Compound  System  Functional  Remark  Result
gaseous BCl2(hfac)  name: dichloro(hexafluoroacetylacetonato)borane  r2SCAN-D4//ωB97X-D3(BJ)  not checked against measurements  vertical ionization potential 10.24 eV; adiabatic IP 9.85 eV; vertical first electron affinity 2.44 eV; EA_ad 3.08 eV; anion vertical electron detachment energy (VEDE) 3.46 eV
gaseous Sc(allyl)3  name: tris(allyl)scandium  B2GP-PLYP-D3(BJ)//ωB97X-D3(BJ)  not checked against measurements  vertical ionization potential 7.52 eV; adiabatic IP 7.16 eV; EA_ad 0.39 eV; anion vertical electron detachment energy (VEDE) 0.54 eV